Calculated properties

At the PET-OMAD-S+D3(BJ) (machine-learned potential) level, a 2D form of MoSe2 shows a formation enthalpy of -0.53 eV/atom. At the rev-vdW-DF2 level, a 2D form of MoTe2 (two layers, parallel, Te over a hollow) shows a calculated VBM–CBM gap of 1.00 eV. At the DFT (PBE) level, YScIn2Al2N6 (space group P3m1) (2 + 2 superlattice) (remark: doubtful: it includes the strain energy of another functional's geometry) shows a formation enthalpy of -0.75 eV/atom. At the hybrid DFT (HSE06) level, alpha-MgSO4 shows a calculated VBM–CBM gap of 7.47 eV. According to DFT (r2SCAN), NbHfCN (space group P3m1, #156) has an average DOS within approximately ±0.4 eV of the Fermi level of 0.171 states/eV per atom. According to PBE+D3(BJ), HgZnSSe (space group R3m) has a volume of 24.1 Å3/atom. At the PET-OMat-S+D3(BJ) (machine-learned potential) level, Zn2HgCdSe2Te2 (space group Pmm2, #25) (2 + 2 superlattice) shows a formation enthalpy of -0.38 eV/atom. At the DFT (r2SCAN) level, MoTiSe4 (space group P-6m2, #187) shows an average DOS within approximately ±0.4 eV of the Fermi level of 0.280 states/eV per atom. According to PET-OMat-S (machine-learned potential), Cu2NiIr (space group P3m1, #156) has a B0 of 191 GPa. At the r2SCAN+rVV10 level, Sn2Ge2Se2TeS (space group Pm) (2 + 2 superlattice) shows a formation enthalpy of -0.29 eV/atom. According to SevenNet-l3i5 (machine-learned potential), ZnCd2N2 (space group I4/mmm, #139) has a formation enthalpy of 0.44 eV/atom. According to DFT (r2SCAN), VTiO4 (space group Pnc2, #30) has a volume of 10.0 Å3/atom. At the PBE0@PBE level, a 2D form of Sb2Se3 (two layers, parallel, Se over Sb) shows a VBM depth below vacuum of 5.47 eV. According to DFT (PBEsol), hexagonal CdS has a conduction-band effective mass of 0.12 m0. In the lab, it shows an electron mass of 0.21 m_e (wurtzite, 300 K). At the PBE+D3(BJ) level, a sheet of InGaTe2 (two layers, turned 180°, Te over Te) shows an adhesion energy between the two layers of 0.183 J/m². At the DFT (PBE) level, Ni4PtCuFe2 (space group P2/m, #10) (1 + 1 superlattice) shows a formation enthalpy of -0.02 eV/atom. According to HSE06@PBE, a 2D form of PtS2 (two layers, turned 180°, S over a deeper S) has a calculated VBM–CBM gap of 1.79 eV. According to DFT (PBE), BInP2 (space group P-4m2, #115) has a B0 of 93 GPa. At the PBE+D3(BJ) level, a 2D form of WS2 (two layers, parallel, S over S) shows a calculated VBM–CBM gap of 1.67 eV. At the SCAN level, SnGe3TeSe2S (space group Pm, #6) (1 + 1 superlattice) (remark: doubtful: it includes the strain energy of another functional's geometry) shows a formation enthalpy of -0.19 eV/atom. At the GFN1-xTB (tight binding) level, SnSiGe (space group Pmma, #51) (1 + 1 superlattice) shows a volume of 25.7 Å3/atom. At the SevenNet-0 (machine-learned potential) level, Pd2PtMnFe4 (space group Pmmm, #47) (2 + 2 superlattice) shows a formation enthalpy of -0.08 eV/atom. According to PBE+D3(BJ), a sheet of HfSeTe (two layers, parallel, Te over Te) has an average DOS within approximately ±0.2 eV of the Fermi level of 0.218 states/eV per atom and an adhesion energy between the two layers of 0.440 J/m². According to DFT (PBEsol), Pb2Cs2Br3Cl3 (space group R-3m, #166) (2 + 2 superlattice) has a density of 4.511 g/cm^3, an average nearest-neighbor distance of 3.083 Å, a lattice parameter a of 8.112 Å, a lattice parameter c of 39.77 Å, an average distance from Cl to its 2 nearest neighbors of 2.811 Å and an average distance from Br to its 2 nearest neighbors of 2.929 Å. According to DFT (PBE), cubic SrF2 has a density of 4.141 g/cm^3, an average nearest-neighbor distance of 2.539 Å, a lattice parameter a of 5.863 Å and an average distance from Sr to its 8 nearest neighbors of 2.539 Å. In experiments on SrF2 (Fm-3m), the density is 4.24 g/cm³ (fluorite) and a = 5.794 Å (fluorite type (C1)). At the SCAN level, a 2D form of InSe shows an EA of 4.32 eV. At the DFT (r2SCAN) level, Zr2CaBaO6 (space group Amm2, #38) shows a volume of 14.5 Å3/atom. At the DFT (PBEsol) level, Cs2CdPbBr6 (space group P4/mmm) (1 + 1 superlattice) shows a Debye temperature from elastic constants of 143.9 K. At the rev-vdW-DF2 level, ordered Zr0.5Ti0.5S2 (space group P-3m1, #164) shows a volume of 20.7 Å3/atom. At the DFT (PBE) level, NaInO (space group P4/mmm, #123) shows a density of 4.858 g/cm^3, an average nearest-neighbor distance of 2.305 Å, a lattice parameter a of 3.419 Å, a lattice parameter c of 4.497 Å and an average distance from Na to its 4 nearest neighbors of 2.418 Å. At the DFT (LDA) level, PtK2Se2 (space group Immm, #71) (remark: doubtful) shows a direction-averaged hole mass mh (harmonic mean) of 1.531 m0. At the LDA (VWN) level, ScLi (space group P4/nmm, #129) (4 + 4 superlattice) shows an average DOS within approximately ±0.4 eV of the Fermi level of 1.242 states/eV per atom.